Simulation summary

We ran MACE-MPA-0+D3(BJ) (machine-learned potential) on a neutral Ti-on-Pt antisite (next to 1 Ge, 3 Si and 4 Ti) in Ti2Pt2GeSi [R3m] (24-atom cell, from the pure elements) and found that its E_form is 3.6 eV. When a neutral vacant phosphorus site (Va_{P}) (site 2 of 5) in ordered Ga₀.₂Al₀.₈P [Cm, No. 8] (30-atom cell, μi = μi(pure element)) is calculated with PBE, the E_form is 3.5 eV. We ran PBE+D3(BJ) on a neutral sulfur antisite on the selenium site (S_{Se}) (site 1 of 2) in Pt₃Se₄S₂ [R3, No. 146] (36-atom cell, μi = μi(pure element)) and found that its E_form is -0.1 eV. We ran PET-MAD-S 1.6 (machine-learned potential) on a neutral germanium antisite on the silicon site (Ge_{Si}) in Co₃Ti₃GeSi₂ [P31m, No. 157] (27-atom cell, μi = μi(pure element)) and found that its E_form is 0.5 eV. When a neutral rubidium antisite on the barium site (Rb_{Ba}) (site 1 of 2) in ordered Rb₀.₅K₀.₅Ba₃ [P6̄m2, No. 187] (24-atom cell, μi = μi(pure element)) is calculated with PBEsol, the E_form is 0.2 eV. We ran PBEsol on a neutral vacant tellurium site (Va_{Te}) in SnTe₂ (tin ditelluride) [I4₁/amd, No. 141] (Sn-rich environment, 24 atoms per supercell) and found that its E_form is 0.2 eV. When a neutral niobium antisite on the hafnium site (Nb_{Hf}) (site 1 of 3) in NbHf₃S₈ [P2/m, No. 10] (24-atom cell, μi = μi(pure element)) is calculated with PBE+D3(BJ), the E_form is 2.0 eV. When a neutral yttrium antisite on the lanthanum site (Y_{La}) in Al₂YLaO₆ [R32, No. 155] (40-atom cell, μi = μi(pure element)) is calculated with PBEsol, the E_form is 0.0 eV.